## Fe2Pt3Al (space group P2/m, No. 10)
r2SCAN results
volume: 14.0 Å^3/atom

## PbZn(BO3)2 (space group R-3, No. 148)
HSE06 results
calculated band-gap energy: 3.01 eV

## Co2Zn2B (space group C2/m, No. 12)
LDA results
calculated band-gap energy: 0.00 eV

## Cu15RhB16S32 (space group P-4, No. 81)
DD-r²SCANH with spin-orbit coupling results
calculated band-gap energy: 1.51 eV

## SrLaAgHgO4 (space group P2/m)
r2SCAN results
net magnetization: 0.00 Bohr magnetons per atom

## Ti2SnO5 (space group Pbam)
r2SCAN results
net magnetization: 0.00 Bohr magnetons per atom

## CdPt3O6 (space group Cmmm, No. 65)
r2SCAN results
ρ: 11.23 g/cm^3
signed distance to the hull of all other phases (positive above): -60 meV atom⁻¹
atomisation energy per atom: 4.35 eV per atom

## KAgSc2V4O14 (space group P2, No. 3)
HSE06 results
E_form: -2.60 eV per atom

## CuHgBeGaTe4 (space group I-4), interstitial H
the study of a defect (r²SCAN+rVV10, against HSE06's band edges) results
mid-gap defect formation energy in the most favourable chemical-potential limit: 1.72 eV

## Zn2ScGaO5 (space group P63/mmc, No. 194)
G₀W₀@r²SCAN (with r²SCAN's spin-orbit coupling added) results
calculated spin-orbit-corrected G0W0 minimum direct gap: 4.38 eV
calculated energy of the minimum direct gap above Eg in G₀W₀ with SO coupling: 0.00 eV

## MoGa6Al7Sb6As7S (space group R3, No. 146)
r²SCAN+rVV10 results
ρ: 4.67 g/cm^3
signed distance to the hull of all other phases (positive above): 190 meV atom⁻¹
atomisation energy per atom: 3.54 eV per atom

## KLiCuPO4 (space group P32)
r2SCAN results
shear modulus of elasticity: 30 GPa
Young's modulus: 76 GPa

## Ti5N6 (space group C2/m, No. 12)
r2SCAN results
ρ: 4.86 g/cm^3
atomisation energy per atom: 6.53 eV per atom
DOS at the Fermi level: 0.294 per eV per atom

## Fe7O9F3 (space group R3, No. 146)
r²SCAN+U results
maximum magnetic moment on an individual atom: 4.00 μB
spontaneous magnetization: 0.29 T
ferromagnetic stabilization energy relative to the lowest competing magnetic order: -231 meV per magnetic atom

## Na15Mg4Al7Sn4O30 (space group C2, No. 5)
HSE06 results
calculated band-gap energy: 5.45 eV

## CsCe12O24 (space group P2/m, No. 10)
r2SCAN results
E_form: -3.60 eV per atom